thermal ALD of Rh on Rh(111) from Rh(Me-amd)(CO)2, then CH3CH2I, then H2, doses: 10 Pa for 2 s then 100 Pa for 10 s then 100 Pa for 10 s, with 5 s purges, Me-amd: N,N'-dimethylacetamidinate; a mean-field microkinetic model on RPBE//rev-vdW-DF2 (worse than guessing on published processes) (remark: this model missed its lab check; the model has no sink for the precursor's carbon, so any that stays limits growth; near this end, may be a numerical spike; near this end, growth that counts as self-limited may still rise with the dose); lowest temperature of the ALD window (scanned from 50 to 400 °C): 150 °C
Ir-on-Ir(111) thermal ALD with Ir[MeC(NMe)2](CO)2 and O3 half-cycles, doses: 10 Pa for 2 s then 100 Pa for 10 s, with 5 s purges, Me-amd: N,N'-dimethylacetamidinate; a mean-field microkinetic model on r2SCAN+rVV10//rev-vdW-DF2 (worse than guessing on published processes) (remark: this model missed its lab check; the model has no sink for the precursor's carbon, so any that stays limits growth; saturation is unsure, as dense layers rebuild the surface); lowest temperature of the ALD window (scanned from 50 to 400 °C): 225 °C
thermal ALD of MoSi2 on Si-terminated hexagonal MoSi2(10-11) from MoF5, then SiH4, then H2, doses: 10 Pa for 2 s then 100 Pa for 10 s then 100 Pa for 10 s, with 5 s purges; a mean-field microkinetic model on optB88-vdW//rev-vdW-DF2 (worse than guessing on published processes) (remark: this model missed its lab check; some by-products' volatility is assumed; saturation is unsure, as dense layers rebuild the surface; a dose's limit may be the assumed depth at some temperatures; near this end, the outcome rests on a by-product's vapour pressure, which is very unsure); lowest temperature of the ALD window (scanned from 50 to 400 °C): 175 °C
thermal ALD of Ru on Ru(10-15) from Ru(C6H6)(chd), then N2H4, doses: 10 Pa for 2 s then 100 Pa for 10 s, with 5 s purges, chd: 1,3-cyclohexadiene; a mean-field microkinetic model on RPBE//rev-vdW-DF2 (worse than guessing on published processes) (remark: this model missed its lab check; every site acts as a step edge in the model; the precursor already loosens a ligand as it lands; the model has no sink for the precursor's carbon, so any that stays limits growth; the window has gaps); lowest temperature of the ALD window (scanned from 50 to 400 °C): 75 °C
thermal ALD of Mo on Mo(111) from Mo((CH3)3CN)2(N(CH3)2)2, then O2, then H2, doses: 10 Pa for 2 s then 100 Pa for 10 s then 100 Pa for 10 s, with 5 s purges; a mean-field microkinetic model on optB88-vdW//rev-vdW-DF2 (worse than guessing on published processes) (remark: this model missed its lab check; the model has no sink for the precursor's carbon, so any that stays limits growth; saturation is unsure, as dense layers rebuild the surface); lowest temperature of the ALD window (scanned from 50 to 400 °C): 375 °C
RhSi thermal ALD with sequential [RhCl(CO)2]2 and SiH3Cl pulses on Si-terminated RhSi(011) (MnP-type cell with b < a < c), doses: 10 Pa for 2 s then 100 Pa for 10 s, with 5 s purges; a mean-field microkinetic model on r2SCAN+rVV10//rev-vdW-DF2 (worse than guessing on published processes) (remark: this model missed its lab check; growth from the precursor alone may be false; the model has no sink for the precursor's carbon, so any that stays limits growth; some by-products' volatility is assumed; saturation is unsure, as dense layers rebuild the surface; a dose's limit may be the assumed depth at some temperatures); lowest temperature of the ALD window (scanned from 50 to 400 °C): 175 °C
thermal ALD of Ni2Si on Ni-terminated δ-Ni2Si(100) (axes b < a < c) from NiCp(NO), then SiCl4, then H2, doses: 10 Pa for 2 s then 100 Pa for 10 s then 100 Pa for 10 s, with 5 s purges; a mean-field microkinetic model on r2SCAN+rVV10//rev-vdW-DF2 (worse than guessing on published processes) (remark: this model missed its lab check; the precursor already loosens a ligand as it lands; the model has no sink for the precursor's carbon, so any that stays limits growth); lowest temperature of the ALD window (scanned from 50 to 400 °C): 175 °C
thermal atomic layer deposition of NiSi from NiCl2 followed by SiH2I2 on the mixed Ni/Si-terminated NiSi(111) surface, doses: 10 Pa for 2 s then 100 Pa for 10 s, with 5 s purges; a mean-field microkinetic model on rev-vdW-DF2 (worse than guessing on published processes) (remark: this model missed its lab check; growth from the precursor alone may be false; some by-products' volatility is assumed; rests on which adsorbates are assumed to crowd each other; the precursor would condense; the film may be impure; by-products leave only because the model's crowding weakens their binding; a dose's limit may be the assumed depth at some temperatures; near this end, growth may be false, as a reactant would probably just condense); lowest temperature of the ALD window (scanned from 50 to 400 °C): 125 °C
CoCl2/SiH4/H2 thermal ALD of CoSi (dosed in that order) on Co/Si-terminated CoSi(100), doses: 10 Pa for 2 s then 100 Pa for 10 s then 100 Pa for 10 s, with 5 s purges; a mean-field microkinetic model on RPBE//rev-vdW-DF2 (worse than guessing on published processes) (remark: this model missed its lab check; growth from the precursor alone may be false; some by-products' volatility is assumed; a dose's limit may be the assumed depth at some temperatures); lowest temperature of the ALD window (scanned from 50 to 400 °C): 50 °C; highest temperature of the ALD window (scanned from 50 to 400 °C): 50 °C
WSi2 film grown by thermal ALD from sequential WBr5 and Si3H8 exposures, in that order, on Si-terminated tetragonal-phase WSi2(112), doses: 10 Pa for 2 s then 100 Pa for 10 s, with 5 s purges; a mean-field microkinetic model on optB88-vdW//rev-vdW-DF2 (worse than guessing on published processes) (remark: this model missed its lab check; growth from the precursor alone may be false; some by-products' volatility is assumed; saturation is unsure, as dense layers rebuild the surface; a dose's limit may be the assumed depth at some temperatures; near this end, the outcome rests on a by-product's vapour pressure, which is very unsure); lowest temperature of the ALD window (scanned from 50 to 400 °C): 250 °C
thermal ALD of RhAl on Al/Rh-terminated RhAl(110) from Rh(C2H4)2Cp, then Al(N(CH3)2)3, then H2, doses: 10 Pa for 2 s then 100 Pa for 10 s then 100 Pa for 10 s, with 5 s purges; a mean-field microkinetic model on r2SCAN+rVV10//rev-vdW-DF2 (worse than guessing on published processes) (remark: this model missed its lab check; the model has no sink for the precursor's carbon, so any that stays limits growth); lowest temperature of the ALD window (scanned from 50 to 400 °C): 275 °C
TiBr4/purge/Si3H8/purge sequence for thermal ALD of TiSi2 on Si-terminated C49-TiSi2(021) (cell with a < c < b), doses: 10 Pa for 2 s then 100 Pa for 10 s, with 5 s purges; a mean-field microkinetic model on optB88-vdW//rev-vdW-DF2 (worse than guessing on published processes) (remark: this model missed its lab check; some by-products' volatility is assumed); lowest temperature of the ALD window (scanned from 50 to 400 °C): 250 °C; highest temperature of the ALD window (scanned from 50 to 400 °C): 400 °C
three-step thermal ALD of TaSi2 with TaF5, SiH4 and H2 pulses, in that order, on Si-terminated TaSi2(10-12), doses: 10 Pa for 2 s then 100 Pa for 10 s then 100 Pa for 10 s, with 5 s purges; a mean-field microkinetic model on r2SCAN+rVV10//rev-vdW-DF2 (worse than guessing on published processes) (remark: this model missed its lab check; some by-products' volatility is assumed; saturation is unsure, as dense layers rebuild the surface; a dose's limit may be the assumed depth at some temperatures); lowest temperature of the ALD window (scanned from 50 to 400 °C): 175 °C; highest temperature of the ALD window (scanned from 50 to 400 °C): 400 °C